DFT results

r2SCAN meta-GGA run on m-hafnium dioxide, Tc-for-Hf substitution, charge +3, atom: O with 1 Tc at 1.80 Å and 2 Hf at 2.27 to 2.32 Å, 1.8 Å from the defect finished: Bader charge of O (ground state) = -0.96 e, change in the Bader charge of O (from the perfect crystal) = 0.33 e